hybrid DFT (HSE06) run on TiBaS4 (001) (space group C2/c, No. 15), 11.1 Å thick film finished: theoretical energy band gap = 2.3 eV